HSE06 predicts that InGa3PAs3 (11-20) (R3m) (6.1 Å thick film) has a surface energy γ of 0.66 J/m2.

HSE06 gives the (10-10) surface of IrCo (P-3m1) (9.2 Å film) (remark: doubtful: it includes the strain energy of another functional's geometry) a surface energy γ of 2.31 J/m2.

EAM (force field) gives Ta2PdAl3 (10-10) (P6_3/mmc) (13.4 Å thick film) a surface energy γ of 1.34 J/m2.

r2SCAN predicts that Ti2NbZn (100) (I4/mmm) (3.9 Å thick film) has a surface energy γ of 1.88 J/m2.

PBEsol gives Ag4Si (001) (P-42_1c) (8.6 Å thick film) a surface energy γ of 1.26 J/m2.

PET-MAD-S 1.6 (machine-learned potential) predicts that the (110) surface of Pd5CuIn4 (P4/mmm) (9.1 Å film) has a surface energy γ of 0.94 J/m2.

SevenNet-l3i5 (machine-learned potential) gives CuIn2Se3Cl (010) (Cm) (4.1 Å thick film) a surface energy γ of 0.27 J/m2.

r2SCAN gives Mg3RhGa2 (010) (Immm) (8.8 Å thick film) a surface energy γ of 1.02 J/m2.

optPBE-vdW gives MgSc3Ru2 (110) (P4/mmm) (4.5 Å thick film) (remark: doubtful: it includes the strain energy of another functional's geometry) a surface energy γ of 1.52 J/m2.

r2SCAN predicts that Ru4RhAl5 (110) (P4/m) (9.4 Å thick film) has a surface energy γ of 2.82 J/m2.

LDA gives ZrInSn (001) (Cmcm) (6.2 Å thick film) (remark: doubtful: it includes the strain energy of another functional's geometry) a surface energy γ of 1.39 J/m2.

EAM (force field) predicts that Ti5Co6Cu (001) (Immm) (6.0 Å thick film) has a surface energy γ of 1.77 J/m2.